Simulation summary

## Ga4Al2P5As (space group Pmm2, No. 25), neutral point defect Ga_{P} (site 5 of 5), pure-element reservoirs, 48-atom supercell
DFT (r2SCAN) results
remark: doubtful: it includes the strain energy of another functional's geometry
formation enthalpy: 3.35 eV